Calculated properties

Formula, Space group, System, experimental value, Theory, Remark, Result
Ca₂O₂S₂Sn, No. 12, "(111) slab, terminated by O over S, from the bulk band edges", -, HSE06, -, E_vac − E_CBM 2.4 eV
zinc germanium diarsenide, No. 160, "(011̄2) slab, terminated by a half-occupied layer of Zn over 2 As and, on the other side, terminated by a half-occupied layer of Zn over Ge", -, r²SCAN, -, mean surface excess energy per unit area 0.70 J m-2; mean surface stress (fxx + fyy)/2 (tension positive) 1.1 N/m
AgAlSeTe, No. 24, V_{Al} center, -, r²SCAN+rVV10 with HSE06 band edges, -, double acceptor level (−1/−2) above Ev 1.16 eV; double acceptor level (−1/−2) below Ec 0.90 eV; triple acceptor level (−2/−3) above Ev 1.73 eV; triple acceptor level (−2/−3) below Ec 0.34 eV
β-Si3N4, P63/m, "(0001) surface, ending in Si3N4 over Si3N4, from the bulk band edges", Si3N4 (amorphous): electron affinity 2.1 eV, HSE06, -, E_vac − E_CBM 0.9 eV
monoclinic HfO2, P21/c, Si on Hf's site next to interstitial H, -, HSE06, -, spin magnetic moment in the +1 charge state 0 μB; spin magnetic moment in the -1 charge state 0 μB
monoclinic zirconium(IV) oxide, -, Nb_{Zr}-C_{O} complex, -, HSE06, the host may rearrange around C_O–Nb_Zr(+5); C_O–Nb_Zr(+5) may not be converged; the host may rearrange around C_O(+4), association energy (positive if bound) for (C_{O}-Nb_{Zr})⁺⁵ formed from C_{O}⁺⁴ + Nb_{Zr}⁺¹ -0.39 eV
αII-oxovanadium(V) phosphate, -, "Oᵢ center, in the growth that favours it most", -, r²SCAN+rVV10 with HSE06 band edges, further charges may be stable, formation energy in the +2 charge state with the Fermi level at the valence band maximum 0.05 eV; formation energy in the +1 charge state with the Fermi level at the valence band maximum 1.49 eV; formation energy in the 0 charge state with the Fermi level at the valence band maximum 2.78 eV
BiMnO₆Sn, No. 102, -, -, r²SCAN, -, dNN(Mn–O) 1.88 angstrom; dNN(Sn–O) 2.06 angstrom; dNN(Bi–O) 2.18 angstrom
orthorhombic iron disilicide, -, "(100) slab, terminated by Fe over 4 Si, from the bulk band edges", -, r²SCAN, -, E_vac − E_CBM 3.5 eV
h-boron nitride, No. 194, N_{B} center, -, r²SCAN+rVV10 with HSE06 band edges, "further charges may be stable; The perfect crystal gains by a distortion that a defect or a carrier set off in another calculation, so it is probably unstable at 0 K, and these numbers are for the undistorted form", "ZPL energy for electron capture by the +1 charge state 3.01 eV; lattice relaxation energy for electron capture by the +1 charge state 0.99 eV; mean phonon energy ħω for electron capture at q = +1 78 meV; lower-bound Huang-Rhys factor for capture of an electron by the defect with charge +1 12.6; classical activation energy for non-radiative electron capture by a centre of charge +1 1.03 eV; free-to-bound emission peak (radiative electron capture, initial q = +1) 2.02 eV"
C16H6O8Pb2, C2/m, "S on O's site, site 8j at 0.2 0.19 0.79", -, r²SCAN+rVV10 with HSE06 band edges, -, number of unpaired spins in charge state +1 1; number of unpaired spins in charge state 0 0.00; number of unpaired spins in charge state -1 1
MgCdTe2, P3m1, Li on Cd's site, -, HSE06, further charges may be stable, transition level (+1/−1) above Ev 0.22 eV; transition level (+1/−1) below Ec 2.00 eV
ordered HgTe₀.₅S₀.₅, No. 115, "(100) slab, terminated by HgTe over HgS and, on the other side, terminated by HgS over HgTe", -, r²SCAN+rVV10, -, mean surface excess energy per unit area 0.27 J m-2; mean surface stress (fxx + fyy)/2 (tension positive) 0.3 N/m
Ba₃Ta₁.₂₅Nb₃.₇₅O₁₅, No. 127, random solid solution, -, r²SCAN, -, mixing enthalpy -1.6 meV atom⁻¹; interaction parameter Ω -0.040 eV per shared site; D_calc 6.39 g cm⁻³; relative volume deviation from Vegard's law 0.0 %
NiMnₓCu₁₋ₓF₆ (x = 0.75), No. 148, random solid solution, -, r²SCAN+U, -, mean absolute spin magnetic moment within Ni atomic spheres 1.81 μB; mean absolute spin magnetic moment within Mn atomic spheres 2.55 μB; mean absolute spin magnetic moment within Cu atomic spheres 1.09 μB
Ba5As3, P63/mcm, "(0001) surface, ending in half a plane of Ba over Ba3As3", -, r²SCAN+rVV10, -, mean in-plane tensile surface stress 0.0 N/m